Calculated properties

Li2SiF6 (P-31m); DFT-r2SCAN; calculated direct band gap: 9.899 eV